Formula, Space group, System, Method, Remark, Result
Al8As6PSb, Pmm2, "Si atom occupying a P lattice site, 1 in every 4 substituted", PBEsol+D3(BJ), doubtful: it includes the strain energy of another functional's geometry, energy of substitution 2.18 eV
HfTaGe, I4/mmm, "Pb substituting for Ge, 1 in 10", r²SCAN, -, lattice constant a 3.876 Å; unit-cell edge length c 14.80 Å; average bond length at the dopant site (9 nearest neighbors) 2.903 Å; volumetric strain based on volume per atom 1.758 %
CHfTi2, Cmmm, "(100) face, 6.9 Å thin film", PBEsol, -, density of states within about 0.2 eV of the Fermi energy 1.112 states/eV per atom
B3Be3F4NaO9Sr3, R3m, "neutral B vacancy, 46 atoms/cell", r²SCAN, "doubtful: the run may have ended in a false, metastable or unconverged electronic or spin state", net spin magnetisation per cell 3 Bohr magnetons
BCNa, P63/mmc, "(11-20) face, 8.4 Å thin film", HSE06, -, CBM depth below vacuum 1.39 eV
NbO10SbTa2, Cm, "neutral O vacancy (site 1 of 8), pure-element reservoirs, 28-atom supercell", r²SCAN, doubtful: it includes the strain energy of another functional's geometry, formation energy E_f 2.37 eV
C2Mo3N2Ti5, C2, "B atom occupying a C lattice site (next to 3 Mo and 3 Ti), 1 in every 6 substituted", LDA, -, density of states within about 0.4 eV of the Fermi energy 0.630 states/eV per atom
Li2CaI4, C2/m, -, SevenNet-0 (machine-learned potential), -, modulus of rigidity (Hill average) 5.38 GPa; polycrystalline Young's modulus (Hill) 13.80 GPa; Poisson's ratio νH in the Hill approximation 0.283; longitudinal sound velocity vl (polycrystalline) 2.250 km/s; transverse wave speed cT in a polycrystalline solid 1.238 km/s; Debye temperature derived from elastic moduli 122.2 K
ordered Mg0.2Zn0.8Rh, P4/mmm, "(110) face, 8.5 Å thin film", HISS, -, calculated bandgap 0.00 eV
Nb5Te, Cmmm, "(010) face, 6.9 Å thin film", PBEsol, -, density of states within about 0.2 eV of the Fermi energy 1.393 states/eV per atom
Rh2Sn, Pnma, "(110) surface, 10.0 Å film", PET-OMAD-S (machine-learned potential), -, E_surf 1.72 J/m²
AuHfHgLi3, P3m1, -, r²SCAN, -, density of states within about 0.4 eV of the Fermi energy 0.501 states/eV per atom; maximum phonon frequency at Γ (simulation cell) 361.8 cm^-1
Cd4GeP7Sr6, C2/m, short dopant–dopant distance, N12-SX, doubtful: it includes the strain energy of another functional's geometry, pairwise interaction energy ΔE_int (positive = repulsive) -0.169 eV
C4MoTi2Zr2, Cm, -, r²SCAN, -, mass per unit volume 6.206 g/cm^3; mean distance to the closest neighbouring atom 2.122 Å; lattice constant a 9.924 Å; unit-cell parameter b 4.585 Å; unit-cell edge length c 7.007 Å; interaxial angle β in the conventional cell 134.9 degrees
Ag2Ca3Zn, Cmmm, "(100) face, 5.1 Å thin film", rev-vdW-DF2, -, work function φ 2.86 eV
Sr3GeO, Imma, "As substituting for Ge, 1 in 8", HSE06, -, calculated energy gap between occupied and unoccupied states 0.000 eV